O<sub>8</sub>P<sub>2</sub>SrTi [C2/c] / r2SCAN+rVV10 / compression modulus: 78 GPa